Computed values

pristine Ru(0001) surface, reaction Hf(NMe2)4 → Hf(NMe2)3* + NMe2* (dissociative adsorption), surface cell area 1.01 nm² by r2SCAN+rVV10 (remark: crowded by its periodic images) -> difference in zero-point energy between the transition state and the adsorbed state -0.03 eV, zero-point vibrational energy (ZPVE) correction to the TS energy, relative to the separated reactants -0.02 eV
silicon, Zn at a substitutional site complexed with the Cu interstitial (Zn_{Si}–Cu_{i}), lowest formation energy configuration for each q by HSE06 hybrid DFT (remark: the spin is unsure; a charge isn't stable at this strain) -> change in defect formation energy at -2% biaxial strain in the (001) plane, most favorable orientation, charge state +1, Fermi level at the VBM 170 meV, change in defect formation energy at +2% biaxial strain in the (001) plane, most favorable orientation, charge state +1, Fermi level at the VBM -18 meV, strain-induced shift in formation energy for the lowest-energy defect orientation, uniaxial stress along [110], -1% strain, q = +1, EF = E_VBM 67 meV
monoclinic hafnia, Fe interstitial (Fe_{i}), charge +3, 3 unpaired electrons, no free-carrier scattering, 1e20 defects/cm³, axes a < b < c by HSE06 (partly with r2SCAN force constants) + T-matrix and Boltzmann transport (remark: the same calculation in r2SCAN missed its lab check on dopants that give free carriers; the defect's scattering is probably a little low; leaves out scattering by the defect's spin or reorientation; the host's anharmonic force constants fit less well than usual) -> lattice thermal conductivity κ_lat in the [100] direction at 300 K 10.7 W/(m K), lattice thermal conductivity along the b axis at 300 K 11.0 W/(m K), lattice thermal conductivity perpendicular to the ab plane at 300 K 9.19 W/(m K)
amorphous oxide with a metal composition of In:Ga:Zn = 1:2:1, Ga atom (with a share of the trapped electrons; neighbours O at 1.88, 1.88 and 1.89 Å; nearest metal In at 2.67 Å; 1.57 Å from the defect) at an O vacancy (charge 0; the missing O was bonded to 1 In, 2 Ga and 1 Zn; nearest metals Ga at 1.6 Å, In at 1.6 Å, Zn at 1.9 Å, Ga at 3.2 Å and Ga at 3.2 Å) by LAK ΔSCF on r2SCAN geometries (remark: not checked against measurements; a learned potential made the glass; includes a lasting rearrangement of the glass) -> Ga 2p binding energy relative to the average for gallium in the defect-free film -0.43 eV
amorphous InGaZnO4 of low density (5.24 g/cm³), In atom (bonded to 6 O; 3.91 Å from the defect) at interstitial H (charge -1; as H on metal; nearest metals In at 1.8 Å, Zn at 2.0 Å, Zn at 2.4 Å, Zn at 2.5 Å and In at 3.2 Å) by r2SCAN meta-GGA (remark: not checked against measurements; a learned potential made the glass; usually not the lowest form at this charge; without the cell's charged background, about 0.2 eV higher per unit of positive charge; with the core hole its sign may differ) -> initial-state chemical shift of the In 1s binding energy from its mean in the defect-free film 0.30 eV, initial-state In 1s core-level binding energy shift relative to the same atom in the defect-free structure -0.12 eV
bare Ir(111) surface, Si atom (in C3H9Si; bonded to 3 C, and to Ir of the surface) of the adsorbed product of the step SiHMe3 → SiMe3* + H*, surface concentration Γ = 0.98 nm⁻² by RPBE ΔSCF on r2SCAN+rVV10 geometries (remark: its lab check passed, but had no case like this; the product may have lower forms) -> binding energy of the Si 2p3/2 photoemission line (zero at the Fermi level, calibrated using one measured line) 98.89 eV
β-Si3N4 in P63/m, Mg on Si's site next to Mg on Si's site, charge -2, C1 symmetry by r2SCAN meta-GGA (remark: the defect has a further local mode, which wasn't calculated; further local modes may be missing) -> average distance between the defect Mg atom and 3 neighboring N atoms 1.925 Å, total spin moment m_spin 0 μB
shorted capacitor of wurtzite Al0.67Sc0.33N (0001) on Pt(111) and under Al(111), 8 cation planes thick, ordered alloy with zigzag chains of the rarer cation, fcc Pt and fcc Al strained to fit the film, abrupt single-domain model, polarized away from the top interface by TASK on r2SCAN+rVV10 geometries (remark: not checked against measurements; an electrode reconstructed) -> Ez in the film (+z along the out-of-plane polarization) 7.7 MV/cm
zinc selenide, N interstitial (N_{i}), atoms exchanged with reservoirs of the pure elements by HSE06 hybrid DFT (remark: a lower state may be missing; not checked against measurements) -> formation energy (EF = Eg/2) 4.04 eV, most stable charge state with the Fermi level at midgap 0.00 e, formation energy at the VBM for charge state +1 3.39 eV, formation energy at the VBM for charge state 0 4.04 eV, formation energy at the VBM for charge state -1 5.90 eV
In2O3 in the amorphous phase, In atom (neighbours O at 2.13, 2.14, 2.15, 2.17, 2.28 and 2.30 Å; nearest metal In at 3.13 Å), quenched sample no. 1, free of defects by r2SCAN meta-GGA (remark: not checked against measurements; a learned potential made the glass) -> initial-state chemical shift of the In 1s binding energy from its mean in the defect-free film -0.21 eV
Al3O3N glass, reaction Al-N + H2O → Al-OH + H-N of one molecule with one Al-N bond, at one 1.87 Å bond picked for a low transition state, with the attacked Al bonded to 2 O and 2 N, and the leaving N to 4 Al at angles of 82°, 110° and 156° to the bond, in the product by r2SCAN+rVV10 (remark: a learned potential made the glass; other bonds change too) -> r(Al_attacked–N_leaving) 2.51 Å, Al···O separation of the attacked centre and the guest molecule's O 1.86 Å, O(molecule)–H(transferred) distance 2.04 Å, N(leaving)–H(transferred) distance 1.02 Å
monolayer MoS2 capped with amorphous HfO2, Hf atom (bonded to 6 O at 1.98 to 2.28 Å; 2.7 Å from the defect's centre; 2.3 Å into the amorphous HfO2 from the interface) at interstitial H (charge +1; 0.2 Å into the amorphous HfO2 from the interface) in a stack by HSE06 ΔSCF on HSE06+D3(BJ) geometries (remark: atoms' shifts narrowly missed their lab check; one small model of the interface; the frozen core made Hf's shifts 21% too large in test molecules) -> Hf 4f BE shift vs. the same atom without the defect 0.64 eV
SiCl2 on the bare molybdenum (110) surface, coverage 0.89 per nm², reacted: split into Si (on Mo) and 2 × Cl (on Mo), 2 Si-Cl bonds opened by rev-vdW-DF2 (remark: the same calculation in r2SCAN+rVV10 missed its lab check; other products may be lower) -> reactive adsorption energy E_ads vs. gas-phase adsorbate (more negative = stronger binding) -5.25 eV
sinoite (disilicon dinitride oxide), Si-site Ta (Ta_{Si}) by DD-RSH-CAM (remark: this method missed its lab check on levels) -> no-phonon line energy for hole trapping by the defect in charge state 0 4.66 eV, relaxation energy for hole capture in charge state 0 1.01 eV, average phonon energy for hole capture in charge state 0 105 meV, lower bound to the Huang-Rhys S factor for hole capture at a centre in charge state 0 9.6, ΔEb (classical, nonradiative hole capture, q = 0) 3.32 eV, peak photon energy emitted if hole capture by the 0 charge state is radiative 3.65 eV
amorphous Ga-Zn oxide (Ga:Zn = 1:1), O atom (bonded to 1 Ga and 3 Zn; 3.51 Å from the defect) at an O vacancy holding one H (charge -1; as H on metal; the missing O was bonded to 2 Ga and 1 Zn; nearest metals Ga at 1.9 Å, Zn at 1.9 Å, Ga at 2.4 Å, Zn at 3.2 Å and Ga at 3.3 Å) by LAK on r2SCAN geometries (remark: such values missed their lab check; a learned potential made the glass; metals trap two of the electrons, and in HSE06 such forms are almost never as stable as charge +1) -> C_Q(¹⁷O) -1.87 MHz
aqueous conversion of [ZrF(OH)3(H2O)2] (distorted octahedral, singlet) to [ZrF(OH)3(H2O)3] (pentagonal bipyramidal, singlet), liquid water as the balancing species by PBE0-D3(BJ)/SMD//B3LYP-D4 with no outer waters (remark: not checked against measurements) -> ΔG° at 25 °C 35.3 kJ/mol
the aqueous equilibrium [Ce(H2O)9]⁴⁺ ⇌ [Ce(OH)(H2O)7]³⁺ + H2O + H⁺ by r2SCAN-D4/SMD//B3LYP-D4 with no outer waters and a literature proton hydration energy (remark: the same calculation in ωB97M-V/SMD missed its lab check; the method's mean absolute error on like measurements is 4.0 log units) -> −log Ka at 25 °C -9.8
cubic indium arsenide in F-43m, (110) APB, laterally shifted from the ideal geometry, n = 10×10²⁰ cm⁻³ by r2SCAN meta-GGA -> excess volume per unit fault area, ΔV/A 0.058 Å
HfSiO4 in I41/amd, F on O's site, in its lowest form at each charge by HSE06 hybrid DFT (remark: not checked against measurements) -> minimum eigenvalue of the elastic dipole tensor P(q = +1), electron chemical potential at the VBM (positive for a defect that expands the host) -1.3 eV, middle eigenvalue of the elastic dipole tensor, charge state +1, EF at the valence band maximum (positive for lattice expansion) 1.5 eV, P_max(q = +1, EF = E_VBM), largest eigenvalue of the elastic dipole tensor (positive = expansion) 5.1 eV
amorphous oxide with a metal composition of In:Ga:Zn = 4:2:3, H atom (neighbours In at 1.82 Å (which has 4 O), In at 2.02 Å (4 O); nearest O at 2.48 and 2.56 Å) at interstitial H (charge -1; as H on metal; nearest metals In at 1.8 Å, In at 2.0 Å, Ga at 2.8 Å, Zn at 3.3 Å and Zn at 3.4 Å) by r2SCAN meta-GGA (remark: such values missed their lab check, which had only other elements; a learned potential made the glass; usually not the lowest form at this charge; includes a lasting rearrangement of the glass) -> nuclear quadrupole coupling constant C_Q of ²H 0.059 MHz, quadrupole asymmetry parameter η 0.24
neutral Al atom interacting with a neutral Re atom in vacuum, lowest electronic state found, head-on collision, vs. center-of-mass energy by scalar-relativistic Hartree-Fock (remark: not checked against measurements; lacks spin-orbit coupling, which matters here) -> turning-point distance for a collision energy of 1 eV 2.153 Å, turning-point distance for a collision energy of 3 eV 1.905 Å, turning-point distance for a collision energy of 10 eV 1.611 Å, turning-point distance for a collision energy of 30 eV 1.333 Å, turning-point distance for a collision energy of 100 eV 1.041 Å
4H-silicon carbide, C-site Cl (Cl_{C}), lowest formation energy configuration for each q by HSE06 hybrid DFT (remark: not checked against measurements) -> relaxation volume (charge state +2, electron reservoir at the VBM) 11.1 Å^3, defect relaxation volume in charge state +2 at EF = E_CBM 11.8 Å^3, formation energy shift per percent of tensile biaxial (001) strain, q = +2, at EF = EV -373 meV/%, strain derivative of the defect formation energy for uniaxial stress along [100] (tensile strain positive), charge state +2, EF at the VBM, minimum over defect orientations -154 meV/%, maximum strain derivative of the defect formation energy over orientations, uniaxial tension along [100], charge state +2, Fermi level at the VBM -134 meV/%
(110) facet of ZnF2, reaction Zn* + 2 F* + 2 CH3OH(g) → Zn vacancy + Zn(OCH3)2(g) + 2 HF(g) at a top Zn atom (originally bonded to 5 F), surface unit cell of 1.65 nm² by r2SCAN+rVV10 (remark: this method missed its lab check on which materials etch) -> overall energy of reaction per atom etched 4.80 eV
TS2 (Ge–Sn hydrolysis by H2O, GeSn model cluster GeH3-SnH3, aqueous phase), 3 further explicit waters, in pure water, direct path with no adduct; at this point: H transfer by B3LYP-D4/C-PCM -> germanium–tin separation along the bond to the leaving group 4.435 Å, magnitude of the imaginary frequency ν‡ 1268 cm^-1